- Ca$_8$O$_9$ in Immm, #71, NSP calculation: DFT (r2SCAN) V/N 13.7 Å³ per atom
- NTiZr$_2$ in Immm, #71: DFT (r2SCAN) V/N 16.9 Å³ per atom